DFT results

r2SCAN ΔSCF on r2SCAN+rVV10 geometries run on α-cristobalite SiO2(101) with 2.4 OSiMe3 and 2.4 OH per nm², C atom (in C4H8O; bonded to H, O and C, and to C of the surface) of reacted butanal (turned into C5H11O (with CH3 from the slab, on Si)), coverage 0.61 per nm² (remark: not checked against measurements; one of several forms of this termination; other products may be lower) finished: core-level C 1s binding-energy shift (relative to C bonded to H, O and C in gaseous butanal) = -2.57 eV, initial-state part of the C 1s shift (relative to C bonded to H, O and C in gaseous butanal) = -1.09 eV, final-state (screening) part of the C 1s shift (relative to C bonded to H, O and C in gaseous butanal) = -1.48 eV